At the GW (G0W0@LDA) level, perovskite KMgF3 (under biaxial strain of +3% in the (001) plane) shows a calculated min. direct gap of 11.63 eV.